Calculated properties

PBEsol + Boltzmann transport with a constant relaxation time run on C14 Laves phase Au2K (P63/mmc, #194), r2SCAN-optimized geometry (remark: the same calculation in r2SCAN missed its lab check on Hall coefficients for a constant mean free path) finished: ordinary weak-field Hall coefficient at 295 K (negative if electron-like) (field along a) = -1.23 ×10⁻¹⁰ m³/C, ordinary weak-field Hall coefficient at 295 K (negative if electron-like) (field along c) = -2.89 ×10⁻¹⁰ m³/C, ordinary weak-field Hall coefficient at 295 K (negative if electron-like) (averaged over directions) = -1.78 ×10⁻¹⁰ m³/C